| Formula | Symmetry | System | Method | Electronic part of the relative permittivity after widening the bandgap to that of HSE06 | Total (electronic + ionic) dielectric constant with the gap shifted to that of HSE06 |
|---|---|---|---|---|---|
| WMoSe₄ | #187 | carriers: holes | PBEsol, with the gap widened to HSE06's | 11.7 | 12.0 |
| delafossite CuInO₂ | #166 | carriers: electrons | PBEsol, with the gap widened to HSE06's | 4.7 | 8.1 |
| LiAl3SnSb2 | Imm2 | carriers: holes | PBEsol, with the gap widened to HSE06's | 12.4 | 14.4 |
| beta-SiC | - | - | PBEsol, with the gap widened to HSE06's | 6.3 | 9.6 |
| Ga₂Si₂As₂TeSe | #156 | carriers: holes | PBEsol, with the gap widened to HSE06's | 9.3 | 10.6 |